Simulation summary

pristine TiN(100), reaction [C8H17S]* + Ru(EtCp)2 → EtCp* + [C8H17S]Ru(EtCp) (Ru(EtCp)2 = bis(ethylcyclopentadienyl)ruthenium) at a full inhibitor layer of 1-octanethiol (bound by OctSH → C8H17S* + ½ H2; 5.6 per nm²), 1.78 nm² cell, gas at 10 Pa
functional: transition-state theory on rev-vdW-DF2//r2SCAN+rVV10
remark: not checked against measurements; from a constrained structure, not a true saddle; its electronic state is in doubt; with estimated vibrations
log10 of the rate constant of the reaction from the adsorbed state in s⁻¹ (250 °C): -114.8